Simulation summary

amorphous Ge–Si–Te (14 at.% Ge, 49 at.% Si and 37 at.% Te) by DFT-r2SCAN (remark: a learned potential made the glass) → dielectric constant κ (static) 14.5
amorphous zinc hafnium tungsten oxide (Hf/(Zn+Hf+W) = 0.25, W/(Zn+Hf+W) = 0.09) by r²SCAN+rVV10 (remark: a learned potential made the glass) → ρ 7.074 g/cm3, elastic modulus 109 GPa, ⟨CN_cation⟩ 4.90, average bond length d_avg 2.016 Å, per-atom formation energy -2.33 eV atom⁻¹
amorphous aluminum silicon niobium tantalum oxide (Si/(Al+Si+Nb+Ta) = 0.27, Nb/(Al+Si+Nb+Ta) = 0.13, Ta/(Al+Si+Nb+Ta) = 0.08) by r²SCAN with HSE06's shift (remark: a learned potential made the glass) → computed Tauc bandgap E_g 4.61 eV, refractive index at 633 nm 1.729
amorphous zirconium lanthanum hafnium aluminum oxide (La/(Zr+La+Hf+Al) = 0.32, Hf/(Zr+La+Hf+Al) = 0.23, Al/(Zr+La+Hf+Al) = 0.11) by r²SCAN with HSE06's shift (remark: a learned potential made the glass) → computed Tauc bandgap E_g 5.41 eV, refractive index at 633 nm 2.062